Computed values

IrO₂ in P4₂/mnm, point defect Pt_Ir, Δμi ≤ 0 and vacancy E_f ≥ 0 as the only bounds on the rich limits, no limits from other compounds | DFT-r2SCAN (remark: not checked against measurements) | solution energy (Ir-rich, Pt from bulk Pt) 1.11 eV | solution energy (O-rich, Pt from bulk Pt) -1.74 eV
CH₃OH* dissociation into CH₃O* + H* on the Ru(101̄5) surface at an acac coverage of 1.8 nm⁻², 1.69 nm² cell, acac: acetylacetonate | rev-vdW-DF2 (remark: not checked against measurements) | reaction energy (each species adsorbed separately) -0.59 eV
solid Li(C12H25Si2)(tmeda) (C12H25Si2 has SMILES C[Si](C)(C)C1=C[C-]([Si](C)(C)C)CCC1), molecular crystal, space group Pna21, 4 formula units per primitive cell, an ordered model of a disordered crystal | rev-vdW-DF2 | mean Li-C bond length 2.300 Å | mean Li-N bond length 2.138 Å | shortest intermolecular C-H contact 2.55 Å | shortest intermolecular H-H contact 2.11 Å | shortest intermolecular Si-H contact 3.42 Å
non-crystalline In-Zn oxide of metal composition In:Zn = 1:2, In atom (bonded to 6 O; 2.53 Å from the defect) at interstitial H (charge +1; as a hydroxyl; nearest metals Zn at 2.3 Å, In at 2.5 Å, In at 2.6 Å, In at 2.8 Å and In at 2.9 Å) | LAK on r²SCAN geometries (remark: such values missed their lab check, which had only other elements; a learned potential made the glass) | quadrupole coupling C_Q of ¹¹⁵In -198 MHz
non-crystalline In-Ga oxide of metal composition In:Ga = 2:1, O atom (bonded to 2 In and 2 Ga; 3.57 Å from the defect) at an O vacancy (charge +2; the missing O was bonded to 2 In and 1 Ga; nearest metals Ga at 2.0 Å, In at 2.2 Å, In at 2.6 Å, In at 3.0 Å and Ga at 3.4 Å) | LAK on r²SCAN geometries (remark: such values missed their lab check; a learned potential made the glass) | quadrupole coupling C_Q of ¹⁷O 2.79 MHz
HBr/Si(111)-(2×2) (adatoms plus rest atoms) at 2.0 HBr nm⁻², from the clean surface, reaction HBr(g) → HBr(surface, split or whole), 1.53 nm^2 surface supercell | r²SCAN+rVV10 (remark: this method missed its lab check on metals; a rebuilt layer, which a real surface needn't reach) | mean reaction energy (from zero up to this coverage) -2.97 eV | mean reaction energy (from 0.7 per nm² up to this coverage) -2.88 eV
reaction [Au(C₂H₇NO)(H₂O)]⁺(aq) ⇌ [Au(C₂H₇NO)(OH)](aq) + H⁺(aq), ligand, in any protonation state: ethanolamine | PBE0-D3(BJ)/SMD//B3LYP-D4 with 12 explicit outer waters (remark: the same calculation in ωB97M-V/SMD missed its lab check; the method's mean absolute error on like measurements is 2.2 log units) | pKa at 25 °C 4.3
gas-phase abstraction by OH from Ir(EtCp)(CO)2, giving Ir(cyclo[C(CHCH₃)CHCHCHCH])(CO)₂ and H₂O | ωB97X-D3(BJ) | activation entropy at 298 K and 1 bar (from separated reactants, doublet path) -144.1 J/(mol K) | zero-point contribution to the activation enthalpy (from separated reactants, doublet path) -3.2 kJ/mol
dissociation of adsorbed Al(CH₃)₃ into adsorbed Al(CH₃)₂ and CH₃ on Al-terminated Al₃Ta(110) with 17.9 preadsorbed Ta atoms per nm², cell cross-section 1.4 nm^2 | harmonic transition-state theory on optB88-vdW//rev-vdW-DF2 (remark: the same calculation in rev-vdW-DF2 missed its lab check on clean surfaces' barriers; an adsorbed state may be short-lived; it may split as it lands; no saddle, as the path falls straight to the products) | log10 of the forward rate constant in s⁻¹ (200 °C) 10.3 | log10 of the forward rate constant in s⁻¹ (300 °C) 10.8 | log10 of the forward rate constant in s⁻¹ (400 °C) 11.1
rhombohedral LaAlO₃ in R3̄c, Ca_La–Hᵢ complex, C1-symmetric defect with net charge 0 | HSE06 at r²SCAN's lattice | bond length H-O (at the defect) 0.982 Å | distance H···O (to the nearest acceptor that the defect's H faces) 1.697 Å
LaCl₃(101̄0) facet, ligand transfer Cl* + Al(CH3)3 → CH3* + AlCl(CH3)2, which hands CH3 to a top La atom (originally bonded to 8 Cl), 1.96 nm^2 surface supercell | transition-state theory on ωB97M-V//r²SCAN+rVV10 (remark: r2SCAN+rVV10 missed its lab check on barriers; a lower path may exist; the products lie above the transition state) | log10 of the rate of crossing the barrier in s⁻¹ (from the gas at 1 Torr, per free site, 150 °C) -7.7 | log10 of the rate of crossing the barrier in s⁻¹ (from the gas at 1 Torr, per free site, 250 °C) -6.4 | log10 of the rate of crossing the barrier in s⁻¹ (from the gas at 1 Torr, per free site, 350 °C) -5.5 | log10 of the rate constant of crossing the barrier in s⁻¹ (from the adsorbed state, 150 °C) -6.0 | log10 of the rate constant of crossing the barrier in s⁻¹ (from the adsorbed state, 250 °C) -2.6 | log10 of the rate constant of crossing the barrier in s⁻¹ (from the adsorbed state, 350 °C) -0.2
Si-Si cleavage reaction between F⁻(aq) and the Si(OH)₃-Si(SiH₃)₃ cluster model of silicon, microsolvated by 3 extra waters, 1 mol/L etchant, associative route | ωB97M-V/SMD//B3LYP-D4 (remark: this method missed its lab check; the vibrations don't confirm a saddle) | electronic energy of the second transition state relative to the separated reactants (Si-Si breaks) -50.0 kJ/mol